First-principles data

1. La3RhAl3Ge2(10-10) surface (#189), t_film = 6.2 Å: HSE06 computed band-gap energy 0.0 eV
2. Y8Ni4Al3Ga (I4/mmm): PBEsol+DMFT computed band-gap energy 0.0 eV
3. Fe5Pt2PdNi2(110) surface (#47), t_film = 8.5 Å: HSE12s computed band-gap energy 0.0 eV
4. Fe3RuAl12 (#38): B1WC computed band-gap energy 0.7 eV
5. ZrSHCl (R3m), sheet, 2 layers: PBEsol computed band-gap energy 0.8 eV
6. In2ZrF6 (C2/m), (010) surface, 3.9 Å film: HSE12s computed band-gap energy 4.7 eV
7. La2Sc4Ge3O2 (I4/mmm), (101) surface, 12.6 Å film: r2SCAN computed band-gap energy 0.0 eV
8. ZrSn3S8 (#8): r2SCAN+D3(BJ) computed band-gap energy 0.6 eV
9. W4AlSe8 (#216): r2SCAN computed band-gap energy 0.0 eV
10. ordered In0.5Ga0.5Bi (#122): HSE06 computed band-gap energy 0.0 eV
11. NbW5Mo4(110) surface (#123), t_film = 4.5 Å: HISS computed band-gap energy 0.0 eV
12. Ca2MgIn6, (10-10) film, about 11 Å thick (on the ordered crystal's own axes), with Al for the outermost In: optB88-vdW computed band-gap energy 0.0 eV